Calculated properties

Bi3InTe6 (P21/m); r2SCAN+rVV10; ΔE_f -0.30 eV/atom
Mo2PtCuS6 (C222_1, No. 20); r2SCAN+rVV10; ΔE_f -0.71 eV/atom
NiZnSb2S5 (Pm, No. 6); r2SCAN+rVV10; ΔE_f -0.37 eV/atom
Cu2CoSbO5 (C2); r2SCAN+U+rVV10; ΔE_f -1.15 eV/atom
Ga2SrGeSiO8 (P-1, No. 2); r²SCAN; ΔE_f -2.47 eV/atom
Ge2SiP4 (P-42m, No. 111); r2SCAN+rVV10; ΔE_f -0.04 eV/atom
W3Se5S5 (P1); r2SCAN+rVV10; ΔE_f -0.58 eV/atom
FeCoBa4N4 (P6_3/m, No. 176); r²SCAN; ΔE_f -0.56 eV/atom